GGA-PBEsol run on Co3 Fe2 Pt1 (#65), (100) in-plane biaxial strain of +1.6% finished: unit-cell parameter a = 4.059 Å, lattice constant b = 12.36 Å, cell length c = 2.848 Å, density = 11.24 g/cc, average nearest-neighbor distance = 2.442 Å, minimum first-shell coordination distance d_min of Pt = 2.479 Å
GGA-PBEsol run on Br3 Cl3 Cs2 Pb2 (#115) finished: me* = 0.22 m_0